Calculated properties

Nb2Mn3Rh in P63/mmc, Cu substituting for Rh, 1 in 6
functional: DFT-PBEsol
substitution energy E_sub: 0.91 eV

CdGeN2 (cadmium germanium nitride) in #122, Zn_{Cd}, 1/10 substitution
functional: DFT-PBEsol
substitution energy E_sub: -0.64 eV

ordered In0.25Al0.75P in #115, Sn_{Al} (site 1 of 2), 1/12 substitution
functional: DFT-HSE06
remark: doubtful: the cell isn't fully relaxed
substitution energy E_sub: 2.44 eV

ordered Cd0.25Hg0.75S in #31, Au_{Cd}, 1/4 substitution
functional: DFT-HSE06
remark: doubtful: it includes the strain energy of another functional's geometry
substitution energy E_sub: 2.81 eV

YAG (yttrium aluminium garnet) in #230, Hf_{Y}, 1/12 substitution
functional: DFT-HSE06
remark: doubtful: two programs disagree under PBEsol
substitution energy E_sub: 2.69 eV

Pd20Te7 in #148, Pt_{Pd} (site 3 of 4), 1/20 substitution
functional: BEEF-vdW
remark: doubtful: it includes the strain energy of another functional's geometry
substitution energy E_sub: 0.47 eV

PdSe2 (palladium diselenide) in #205, Y_{Pd}, 1/8 substitution
functional: DFT-HSE06
substitution energy E_sub: -2.95 eV

HfPt2S3Se3 in P3m1, P substituting for S (site 1 of 3), 1 in 12
functional: r²SCAN+rVV10
substitution energy E_sub: 0.68 eV

MgPbF6 in #148, Sn_{Pb}, 1/4 substitution
functional: DFT (LDA)
remark: doubtful: it includes the strain energy of another functional's geometry
substitution energy E_sub: -2.97 eV

Ag7Al3 in #6, Au_{Ag} (site 3 of 7), 1/28 substitution
functional: mBEEF
remark: doubtful: it includes the strain energy of another functional's geometry
substitution energy E_sub: -0.38 eV

AuAlS2 in #72, Si_{Al}, 1/8 substitution
functional: DFT (LDA)
remark: doubtful: it includes the strain energy of another functional's geometry
substitution energy E_sub: 2.61 eV

TaNb2CN2 in #156, O_{C} (site 1 of 2), 1/8 substitution
functional: DFT-r2SCAN
substitution energy E_sub: -2.37 eV